DFT results

According to r²SCAN, a (001) film of Ru2Co3 (about 13 Å thick ({110} on the underlying cubic axes)) has a density of states within about 0.2 eV of the Fermi level of 1.043 states/eV per atom, a spin polarisation near the Fermi level of -32.34 % and a largest spin moment on one atom of 2.012 μB.
According to GGA-PBEsol, the (010) orthorhombic Mg₃Ga₂Al surface (space group No. 72) (film thickness 21.3 Å) (remark: doubtful) has a density of states within about 0.2 eV of the Fermi level of 0.327 states/eV per atom.